Computed values

According to PBE0-D3(BJ) on r2SCAN+rVV10 geometries, the reaction Zr-O + H2 → Zr-H + H-O of one molecule with one Zr-O bond in glassy Zr2Al2O7 (single representative site, r(Zr–O) = 2.16 Å, 6 O on the attacked Zr, 1 Al + 2 Zr on the leaving O, angles to the bond 117°/125°) (remark: not checked against measurements; a learned potential made the glass; the search is unsure in glasses with a metal) has an E(pre-reaction complex) − E(empty glass) − E(free molecule) of 0.71 eV.

At the PBE0-D3(BJ) on r2SCAN+rVV10 geometries level, the reaction P=O + H2 → P(H)-OH of one molecule with one P=O bond in BPSG with an atomic ratio B:P:Si = 3:2:14 (modeled as Si28B6P4O75) (at a representative 1.45 Å P=O bond, attack at the P of the PO₄ unit with bonds of 1.45, 1.56, 1.56 and 1.58 Å, double-bond O linked to 1 P) (remark: not checked against measurements; the glass is a bond-switching model) shows an E(pre-reaction complex) − E(empty glass) − E(free molecule) of 0.26 eV.

At the r2SCAN+rVV10 level, the reaction B-N + CH3OH → B-OCH3 + H-N of one molecule with one B-N bond in amorphous SiBCN with 8% H (modelled as Si28B24N54C8H10) (at one 1.44 Å bond picked as typical, with the attacked B bonded to 2 N and 1 C, and the leaving N to 2 B and 1 Si at angles of 117° and 121° to the bond) (remark: not checked against measurements; the glass is a bond-switching model; other bonds change too; this glass's gap and easiest reactions may be those of defects; counted from a lower form of the glass) shows an E(pre-reaction complex) − E(empty glass) − E(free molecule) of -0.67 eV.

According to r2SCAN on r2SCAN+rVV10 geometries, the reaction Si-H + H2 → Si-H + H2 of one molecule with one Si-H bond in Si46N32C26H28 model of a-SiCN:H at 21 at% H (for one typical Si–H bond of length 1.46 Å, with Si bound to 1 H and 3 N and the departing H bound to 1 Si) (remark: not checked against measurements; the glass is a bond-switching model; this glass's gap and easiest reactions may be those of defects) has an E(pre-reaction complex) − E(empty glass) − E(free molecule) of 0.21 eV.

According to r2SCAN on r2SCAN+rVV10 geometries, the reaction Hf-O + H2S → Hf-SH + H-O of one molecule with one Hf-O bond in amorphous HfSiO4 (at one 2.07 Å bond picked as typical, with the attacked Hf bonded to 6 O, and the leaving O to 1 Si and 2 Hf at angles of 100° and 141° to the bond) (remark: not checked against measurements; a learned potential made the glass; the search is unsure in glasses with a metal) has an E(pre-reaction complex) − E(empty glass) − E(free molecule) of 1.57 eV.

At the PBE0-D3(BJ) on r2SCAN+rVV10 geometries level, the reaction Si-O + NH3 → Si-NH2 + H-O of one molecule with one Si-O bond in SiOₓ glass (x = 1.5, simulated as Si44O66) (single site chosen for a low-energy product: bond length 1.63 Å, Si under attack with 4 O neighbors, departing O with 2 Si neighbors and a bond angle of 153°) (remark: not checked against measurements; the glass is a bond-switching model) shows an E(pre-reaction complex) − E(empty glass) − E(free molecule) of -0.36 eV.

At the r2SCAN+rVV10 level, the reaction W-O + NH3 → W-NH2 + H-O of one molecule with one W-O bond in glassy WO3 (single reaction site picked for a low TS: breaking bond 1.94 Å, first shell of attacked W 5 O, first shell of leaving O 2 W, angle at leaving atom 105°) (remark: not checked against measurements; a learned potential made the glass; other bonds change too; its cells are open ones, with large voids; the search is unsure in glasses with a metal; counted from a lower form of the glass) shows an E(pre-reaction complex) − E(empty glass) − E(free molecule) of -1.83 eV.

At the r2SCAN+rVV10 level, the reaction Si-O + NH3 → Si-NH2 + H-O of one molecule with one Si-O bond in amorphous ZrSiO4 (at one 1.64 Å bond picked for a low transition state, with the attacked Si bonded to 4 O, and the leaving O to 1 Si and 2 Zr at angles of 100° and 137° to the bond) (remark: not checked against measurements; a learned potential made the glass; other bonds change too; the search is unsure in glasses with a metal) shows an E(pre-reaction complex) − E(empty glass) − E(free molecule) of -1.03 eV.

At the r2SCAN on r2SCAN+rVV10 geometries level, the reaction Si-C + HBr → Si-Br + H-C of one molecule with one Si-C bond in amorphous silicon oxycarbide with 9% C and no H (modelled as Si42C10O64) (at one 1.97 Å bond picked for a low product, with the attacked Si bonded to 3 O and 1 C, and the leaving C to 4 Si at angles of 100°, 110° and 111° to the bond) (remark: not checked against measurements; the glass is a bond-switching model) shows an E(pre-reaction complex) − E(empty glass) − E(free molecule) of -0.17 eV.

At the PBE0-D3(BJ) on r2SCAN+rVV10 geometries level, the reaction Ge-Se + NH3 → Ge-NH2 + H-Se of one molecule with one Ge-Se bond in glassy GeSe2 (at one 2.4 Å bond picked for a low product, with the attacked Ge bonded to 4 Se, and the leaving Se to 1 Se and 1 Ge at an angle of 108° to the bond) (remark: not checked against measurements; a learned potential made the glass) shows an E(pre-reaction complex) − E(empty glass) − E(free molecule) of 0.44 eV.

At the rev-vdW-DF2 on r2SCAN+rVV10 geometries level, the reaction Si-O + CH3OH → Si-OCH3 + H-O of one molecule with one Si-O bond in organosilicate glass (SiCOH) with one methyl group to three Si (modelled as Si30C10O55H30) (at one 1.62 Å bond picked for a low transition state, with the attacked Si bonded to 4 O, and the leaving O to 2 Si at an angle of 122° to the bond) (remark: not checked against measurements; the glass is a bond-switching model) shows an E(pre-reaction complex) − E(empty glass) − E(free molecule) of -0.58 eV.

According to r2SCAN+rVV10, the reaction In-O + H2S → In-SH + H-O of one molecule with one In-O bond in amorphous InGaZnO4 (at one 2.12 Å bond picked as typical, with the attacked In bonded to 5 O, and the leaving O to 4 In at angles of 90°, 99° and 117° to the bond) (remark: not checked against measurements; a learned potential made the glass; other bonds change too; the search is unsure in glasses with a metal) has an E(pre-reaction complex) − E(empty glass) − E(free molecule) of 3.28 eV.

At the PBE0-D3(BJ) on r2SCAN+rVV10 geometries level, the reaction Si-O + HF → Si-F + H-O of one molecule with one Si-O bond in glassy CaMgSi2O6 (for one 1.62 Å Si–O bond chosen for a low-energy transition state, attacked Si bonded to 4 O, leaving O bonded to 1 Si and 2 Mg at 110° and 120° to that bond) (remark: not checked against measurements; a learned potential made the glass; other bonds change too; the search is unsure in glasses with a metal) shows an E(pre-reaction complex) − E(empty glass) − E(free molecule) of -0.42 eV.

According to rev-vdW-DF2 on r2SCAN+rVV10 geometries, the reaction La-O + H2 → La-H + H-O of one molecule with one La-O bond in glassy LaAlO3 (single representative site, r(La–O) = 2.64 Å, 7 O on the attacked La, 2 Al + 1 La on the leaving O, angles to the bond 92°/113°) (remark: not checked against measurements; a learned potential made the glass; other bonds change too; the search is unsure in glasses with a metal) has an E(pre-reaction complex) − E(empty glass) − E(free molecule) of 0.18 eV.

At the r2SCAN on r2SCAN+rVV10 geometries level, the reaction Si-N + HCl → Si-Cl + H-N of one molecule with one Si-N bond in silicon-rich hydrogenated amorphous silicon nitride (SiN:H) with 13% H (modelled as Si52N56H16) (at one 1.76 Å bond picked for a low product, with the attacked Si bonded to 1 H, 2 N and 1 Si, and the leaving N to 3 Si at angles of 119° and 125° to the bond) (remark: not checked against measurements; the glass is a bond-switching model) shows an E(pre-reaction complex) − E(empty glass) − E(free molecule) of -0.07 eV.

According to r2SCAN+rVV10, the reaction Si-O + NH3 → Si-NH2 + H-O of one molecule with one Si-O bond in low-density a-SiO2 (scission of a representative 1.63 Å bond, with 4 O around the attacked silicon and 2 Si subtending 136° at the leaving oxygen) (remark: not checked against measurements; the glass is a bond-switching model) has an E(pre-reaction complex) − E(empty glass) − E(free molecule) of -0.06 eV.

According to r2SCAN on r2SCAN+rVV10 geometries, the reaction Si-O + CH3OH → Si-OCH3 + H-O of one molecule with one Si-O bond in glassy La2Si2O7 (scission of a representative 1.66 Å bond, with 4 O around the attacked silicon and 2 Si subtending 118° at the leaving oxygen) (remark: not checked against measurements; a learned potential made the glass; other bonds change too; the search is unsure in glasses with a metal) has an E(pre-reaction complex) − E(empty glass) − E(free molecule) of 1.75 eV.

According to rev-vdW-DF2 on r2SCAN+rVV10 geometries, the reaction Zn-O + H2 → Zn-H + H-O of one molecule with one Zn-O bond in glassy ZnSnO3 (single typical site, bond length 2.06 Å, first shell of target Zn: 5 O, of leaving O: 2 Sn and 2 Zn, angles to the bond at O: 104°, 109°, 110°) (remark: not checked against measurements; a learned potential made the glass; the search is unsure in glasses with a metal) has an E(pre-reaction complex) − E(empty glass) − E(free molecule) of 0.90 eV.